DFT results

Crystal; Symmetry; Case; Method; Remark; Result
ErPd3Ge2; C2/m; -; r²SCAN; -; bulk modulus 139 GPa
Ca2AlNbO6; R3; -; HSE; -; calculated band gap 5.4 eV
2H-molybdenum ditelluride; P6_3/mmc; -; a fit to the RPA's screening (on r2SCAN's bands); -; inverse range of the screening 1.30 Å⁻¹
Pr32RuBi15Sb15Te; Pm-3m; -; r2SCAN+rVV10; 4f moments left out; net moment 0.0 μB/atom
K8Na2In2OS7; P1; -; r2SCAN+rVV10; -; calculated band gap 2.8 eV
BiGe24Si11O71F; P1; -; r²SCAN; -; net moment 0.0 μB/atom
dithionitronium hexafluoroarsenate; C2/m; -; r2SCAN+rVV10; -; volume 15 Å³/atom
MnRhTe; F-43m; elements: metals; r²SCAN; another defect is cheaper; energy of the cheapest swap of two unlike atoms 1.61 eV